Simulation summary

orthorhombic lanthanum orthotantalate, p-type conduction
functional: HSE06 + spin-orbit coupling
S (600 K, doping 1e+18 cm⁻³): 801 μV/K
S (600 K, doping 1e+19 cm⁻³): 603 μV/K
S (600 K, doping 1e+20 cm⁻³): 405 μV/K
S (600 K, doping 1e+21 cm⁻³): 208 μV/K

BiKLi6O6 (R-3m), electron transport
functional: r2SCAN + spin-orbit coupling
S (600 K, doping 1e+18 cm⁻³): -509 μV/K
S (600 K, doping 1e+19 cm⁻³): -313 μV/K
S (600 K, doping 1e+20 cm⁻³): -136 μV/K
S (600 K, doping 1e+21 cm⁻³): -36 μV/K

fluorite ceric oxide, electron transport
functional: HSE06 + spin-orbit coupling
remark: The electrons are so heavy that they may hop rather than move in bands, which the calculation assumes
S (600 K, doping 1e+18 cm⁻³): -916 μV/K
S (600 K, doping 1e+19 cm⁻³): -718 μV/K
S (600 K, doping 1e+20 cm⁻³): -519 μV/K
S (600 K, doping 1e+21 cm⁻³): -321 μV/K

foordite tin niobate, p-type conduction
functional: r2SCAN + spin-orbit coupling
S (600 K, doping 1e+18 cm⁻³): 635 μV/K
S (600 K, doping 1e+19 cm⁻³): 437 μV/K
S (600 K, doping 1e+20 cm⁻³): 242 μV/K
S (600 K, doping 1e+21 cm⁻³): 76 μV/K

SrMg2Sb2 (P-3m1), electrons
functional: r2SCAN + spin-orbit coupling
S (600 K, doping 1e+18 cm⁻³): -604 μV/K
S (600 K, doping 1e+19 cm⁻³): -406 μV/K
S (600 K, doping 1e+20 cm⁻³): -216 μV/K
S (600 K, doping 1e+21 cm⁻³): -66 μV/K

orthorhombic arsenic, electron transport
functional: r2SCAN + spin-orbit coupling
remark: The undoped crystal's own electrons and holes change the coefficient by 10 μV/K or more up to 10¹⁸ per cm³ at 300 K, up to 10¹⁹ at 600 K and up to 10²⁰ at 900 K, and the second set's often at heavier doping and lower temperature too. Those values hang on the gap, and on giving electrons and holes the same relaxation time. r2SCAN usually makes a gap too narrow. HSE06 gives these bands a gap of 0.28 eV
S (600 K, doping 1e+18 cm⁻³): -63 μV/K
S (600 K, doping 1e+19 cm⁻³): -128 μV/K
S (600 K, doping 1e+20 cm⁻³): -123 μV/K
S (600 K, doping 1e+21 cm⁻³): -73 μV/K

InAlF4 (C2/c), holes
functional: r2SCAN + spin-orbit coupling
S (600 K, doping 1e+18 cm⁻³): 658 μV/K
S (600 K, doping 1e+19 cm⁻³): 460 μV/K
S (600 K, doping 1e+20 cm⁻³): 262 μV/K
S (600 K, doping 1e+21 cm⁻³): 78 μV/K

Sr2PdF6 (Cmce), holes
functional: HSE06 + spin-orbit coupling
remark: The holes are so heavy that they may hop rather than move in bands, which the calculation assumes
S (600 K, doping 1e+18 cm⁻³): 813 μV/K
S (600 K, doping 1e+19 cm⁻³): 614 μV/K
S (600 K, doping 1e+20 cm⁻³): 416 μV/K
S (600 K, doping 1e+21 cm⁻³): 212 μV/K

CaGeSe2 (Pm), p-type conduction
functional: HSE06 + spin-orbit coupling
S (600 K, doping 1e+18 cm⁻³): 496 μV/K
S (600 K, doping 1e+19 cm⁻³): 308 μV/K
S (600 K, doping 1e+20 cm⁻³): 166 μV/K
S (600 K, doping 1e+21 cm⁻³): 67 μV/K

Lu4O12Zr3 (P1), electron transport
functional: r2SCAN + spin-orbit coupling
S (600 K, doping 1e+18 cm⁻³): -765 μV/K
S (600 K, doping 1e+19 cm⁻³): -567 μV/K
S (600 K, doping 1e+20 cm⁻³): -369 μV/K
S (600 K, doping 1e+21 cm⁻³): -174 μV/K

tetragonal sodium tetrathiophosphate (P-421c), p-type conduction
functional: r2SCAN + spin-orbit coupling
S (600 K, doping 1e+18 cm⁻³): 711 μV/K
S (600 K, doping 1e+19 cm⁻³): 513 μV/K
S (600 K, doping 1e+20 cm⁻³): 318 μV/K
S (600 K, doping 1e+21 cm⁻³): 142 μV/K

BrCdS2Sb (C2/m), p-type conduction
functional: HSE06 + spin-orbit coupling
S (600 K, doping 1e+18 cm⁻³): 706 μV/K
S (600 K, doping 1e+19 cm⁻³): 507 μV/K
S (600 K, doping 1e+20 cm⁻³): 311 μV/K
S (600 K, doping 1e+21 cm⁻³): 127 μV/K

caesium iodate (CsIO3) (R3m), p-type conduction
functional: r2SCAN + spin-orbit coupling
S (600 K, doping 1e+18 cm⁻³): 618 μV/K
S (600 K, doping 1e+19 cm⁻³): 421 μV/K
S (600 K, doping 1e+20 cm⁻³): 231 μV/K
S (600 K, doping 1e+21 cm⁻³): 90 μV/K

strontium orthoborate (Sr3(BO3)2) (R-3c), p-type conduction
functional: r2SCAN + spin-orbit coupling
S (600 K, doping 1e+18 cm⁻³): 774 μV/K
S (600 K, doping 1e+19 cm⁻³): 576 μV/K
S (600 K, doping 1e+20 cm⁻³): 378 μV/K
S (600 K, doping 1e+21 cm⁻³): 182 μV/K

In2AlAs3 (I-4m2), holes
functional: HSE06 + spin-orbit coupling
S (600 K, doping 1e+18 cm⁻³): 544 μV/K
S (600 K, doping 1e+19 cm⁻³): 352 μV/K
S (600 K, doping 1e+20 cm⁻³): 186 μV/K
S (600 K, doping 1e+21 cm⁻³): 76 μV/K

Ca2O4Zr (Pbam), electron transport
functional: r2SCAN + spin-orbit coupling
S (600 K, doping 1e+18 cm⁻³): -620 μV/K
S (600 K, doping 1e+19 cm⁻³): -423 μV/K
S (600 K, doping 1e+20 cm⁻³): -234 μV/K
S (600 K, doping 1e+21 cm⁻³): -91 μV/K